First-principles data

Task: estimate the GGA-PBEsol result for Cu self-diffusion along the Σ17 (410)[001] symmetric tilt grain boundary in fcc Cu (remark: the same calculation in r2SCAN missed its lab check).
Answer: activation energy for diffusion along [001] (including any defect formation energy) 0.41 eV and activation energy for diffusion along [1-40] (including any defect formation energy) 1.15 eV